Computed values

Ba4CaTe5 (I4/mmm), +1.6% biaxial strain in the (110) plane by r2SCAN (remark: without LO-TO splitting) → maximum zone-center phonon frequency (no LO-TO splitting) 155 cm^-1
Sc2RuAl (Fm-3m, #225), with the lattice vectors of Sc2RuCo by WC → N(E) within ~0.2 eV of EF 0.507 states/eV per atom, Fermi-surface average of vF 4.814 10⁵ m/s
Ag2SiTe3 (Imm2, #44) by r2SCAN → mean atomic volume 30.5 Å³/atom
Sr2CuPdCl8 (Fmmm, #69) by LDA (remark: not the ground state) → total magnetic moment per atom 0.00 μB per atom